Ga4Ag8La (I4/mmm) / r2SCAN / interband ε2 at 0.5 eV: 72 / interband ε2 at 0.75 eV: 56 / interband ε2 at 1 eV: 43 / interband ε2 at 1.25 eV: 46 / interband ε2 at 1.5 eV: 31 / interband ε2 at 2 eV: 18
BaSrZnAl (R3m) / r2SCAN+rVV10 / interband ε2 at 0.5 eV: 50 / interband ε2 at 0.75 eV: 39 / interband ε2 at 1 eV: 30 / interband ε2 at 1.25 eV: 24 / interband ε2 at 1.5 eV: 21 / interband ε2 at 2 eV: 8.4
InZn2IrBa (P4/mmm) / r2SCAN / interband ε2 at 3 eV: 15 / interband ε2 at 5 eV: 7.3
Mo3W2Nb (Cmmm) / r2SCAN / interband ε2 at 3 eV: 21 / interband ε2 at 5 eV: 24
Ga2CuNi3 (P-3m1) / r2SCAN / interband ε2 at 0.5 eV: 45 / interband ε2 at 0.75 eV: 14 / interband ε2 at 1 eV: 13 / interband ε2 at 1.25 eV: 13 / interband ε2 at 1.5 eV: 13 / interband ε2 at 2 eV: 12
Pt2La3B2N3 (I4/mmm) / r2SCAN / interband ε2 at 0.5 eV: 20 / interband ε2 at 0.75 eV: 22 / interband ε2 at 1 eV: 15 / interband ε2 at 1.25 eV: 8.3 / interband ε2 at 1.5 eV: 5.8 / interband ε2 at 2 eV: 5.1
AuIrLa3 (Cmcm) / r2SCAN / interband ε2 at 0.5 eV: 72 / interband ε2 at 0.75 eV: 54 / interband ε2 at 1 eV: 39 / interband ε2 at 1.25 eV: 29 / interband ε2 at 1.5 eV: 25 / interband ε2 at 2 eV: 13
Sc3RhCu (Cmcm) / r2SCAN / interband ε2 at 0.5 eV: 78 / interband ε2 at 0.75 eV: 57 / interband ε2 at 1 eV: 31 / interband ε2 at 1.25 eV: 22 / interband ε2 at 1.5 eV: 13 / interband ε2 at 2 eV: 8.7
RuCr6Si (Pm-3) / r2SCAN / interband ε2 at 3 eV: 26 / interband ε2 at 5 eV: 11
AlNb6Sb (Pm-3) / r2SCAN / interband ε2 at 0.5 eV: 90 / interband ε2 at 0.75 eV: 60 / interband ε2 at 1 eV: 42 / interband ε2 at 1.25 eV: 45 / interband ε2 at 1.5 eV: 34 / interband ε2 at 2 eV: 27
TiZr2Mg (P4/mmm) / r2SCAN / interband ε2 at 0.5 eV: 43 / interband ε2 at 0.75 eV: 41 / interband ε2 at 1 eV: 39 / interband ε2 at 1.25 eV: 40 / interband ε2 at 1.5 eV: 44 / interband ε2 at 2 eV: 26
BaAuInAl2 (I4mm) / r2SCAN / interband ε2 at 3 eV: 12 / interband ε2 at 5 eV: 5.3
CaAg2TeS4 (Imma) / r2SCAN / interband ε2 at 3 eV: 13 / interband ε2 at 5 eV: 4.5
Zn2Au2Pd5 (C2/m) / r2SCAN / interband ε2 at 3 eV: 10 / interband ε2 at 5 eV: 5.5
Ag2CuLa2 (Amm2) / r2SCAN / interband ε2 at 3 eV: 7.9 / interband ε2 at 5 eV: 5.3
Ga8Ag3 (Pm-3m) / r2SCAN / interband ε2 at 0.5 eV: 123 / interband ε2 at 0.75 eV: 112 / interband ε2 at 1 eV: 70 / interband ε2 at 1.25 eV: 62 / interband ε2 at 1.5 eV: 36 / interband ε2 at 2 eV: 19
TbTe (Fm-3m) / r2SCAN+rVV10 / interband ε2 at 0.5 eV: 3.6 / interband ε2 at 0.75 eV: 2.3 / interband ε2 at 1 eV: 1.7 / interband ε2 at 1.25 eV: 1.7 / interband ε2 at 1.5 eV: 1.8 / interband ε2 at 2 eV: 2.6
Pt4Sr3Ge4 (Immm) / r2SCAN / interband ε2 at 0.5 eV: 57 / interband ε2 at 0.75 eV: 44 / interband ε2 at 1 eV: 24 / interband ε2 at 1.25 eV: 24 / interband ε2 at 1.5 eV: 21 / interband ε2 at 2 eV: 9.4
ReSrKH9 (Pnma) / r2SCAN / interband ε2 at 0.5 eV: 3.8 / interband ε2 at 0.75 eV: 7.0 / interband ε2 at 1 eV: 3.7 / interband ε2 at 1.25 eV: 2.5 / interband ε2 at 1.5 eV: 3.8 / interband ε2 at 2 eV: 2.9
Ti5Si3B (P6_3/mcm) / r2SCAN / interband ε2 at 0.5 eV: 40 / interband ε2 at 0.75 eV: 34 / interband ε2 at 1 eV: 30 / interband ε2 at 1.25 eV: 18 / interband ε2 at 1.5 eV: 17 / interband ε2 at 2 eV: 21
Sr2Au7Sb (P-4m2) / r2SCAN / interband ε2 at 3 eV: 7.3 / interband ε2 at 5 eV: 5.7
Zn3Cu4 (I4/mmm) / r2SCAN / interband ε2 at 0.5 eV: 54 / interband ε2 at 0.75 eV: 12 / interband ε2 at 1 eV: 4.8 / interband ε2 at 1.25 eV: 2.3 / interband ε2 at 1.5 eV: 1.6 / interband ε2 at 2 eV: 2.4
ZrNbSe4 (P2/m) / r2SCAN+rVV10 / interband ε2 at 3 eV: 4.0 / interband ε2 at 5 eV: 9.7
WNb3Zr2 (R-3m) / r2SCAN / interband ε2 at 3 eV: 19 / interband ε2 at 5 eV: 11